Simulation summary

Formula & Symmetry & System & experiment & Theory & Remark & Calculated VBM–CBM gap [eV] \\
\hline
Ba2CaRuSe6 & I4/m & -1.2% biaxial strain in the (001) plane & - & HSE06 & - & 1.02 \\
B2 MnPd & #221 & - & MnPd (P4/mmm): band gap 0 eV (metallic, no gap) & HSE06 & not the ground state & 0.00 \\